PET-MAD-S 1.6 (machine-learned potential) predicts that a neutral vacancy on the germanium sublattice (VGe) in Y3AgAl3Ge2 (P31m) (27-site supercell, all Δμ = 0 relative to the elemental phases) has a formation energy of 2.14 eV.

HSE06 gives a (11-20)-oriented surface of Cs2PtF6 (P-3m1) (slab thickness = 12.4 Å) a mean distance to the nearest neighbour of 2.171 Å, a distance between the film's outermost nuclei of 11.81 Å and a shortest distance between two atoms of 1.920 Å.

HISS+SOC gives a (100)-oriented surface of CsGaH4 (Pnma) (slab thickness = 14.8 Å) an ionization potential of 7.24 eV.

HSE06 predicts that a (010)-oriented surface of CdSbO2Cl (P21/m) (slab thickness = 10.0 Å) has a surface energy of 0.44 J/m2.

PBEsol predicts that MgGa2S2Se2 (P1) has a hole mass (harmonic mean over directions) of 0.777 m_e.

LDA gives gallium on the tin site (GaSn) in MnSn2SbO8 (Cmmm) (substitution level 1/4) a density of states within about 0.4 eV of the Fermi level of 0.148 states/eV per atom, a spin polarisation near the Fermi level of 13.53 %, a net spin moment of the cell of 6.573 μB and a largest spin moment on one atom of 3.322 μB.

PET-MAD-S 1.6 (machine-learned potential) gives Fr2ScAgCl6 (Fm-3m) a longitudinal speed of sound in a polycrystal of 3.208 km/s, a transverse speed of sound in a polycrystal of 1.808 km/s and an elastic Debye temperature of 194.8 K.

PBEsol gives the (001) surface of CuPdBiSe3 (P212121) (13.3 Å film) an electron affinity of 4.71 eV.